Calculated properties

ordered Cu3In0.5Ga0.5 (space group P-6m2) was studied in SCAN+rVV10, where its mean atomic volume equals 12.6 Å^3/atom.

Hf2Ru3Sn (space group P-3m1) was studied in r²SCAN, where its volumetric mass density equals 13.00 g/cm3, its mean NN distance equals 2.763 angstrom, its unit-cell parameter a equals 4.537 angstrom, its cell length c equals 5.580 angstrom and its mean distance d_avg of the 8 nearest atoms from the Hf site equals 2.776 angstrom.

Within r²SCAN, MgCd3F8 (space group Immm) is found to have a softest optical mode frequency at q = 0 (negative if unstable) of 28.28 cm-1, an orientationally averaged electronic relative permittivity εr,∞ of 2.315 and an isotropically averaged refractive index n(λ → ∞) of 1.521.

Within r²SCAN, B7NP6 (space group I-4m2) is found to have a mean atomic volume of 10.8 Å^3/atom.